DFT results

Formula & Space group & Theory & Total hyperbolic bandwidth [cm-1] & Frequency of the lowest-lying optical mode [cm-1] \\
\hline
orthorhombic BiClO$_{2}$Sr & Cmcm, #63 & r²SCAN+D3 & 268 & 86 \\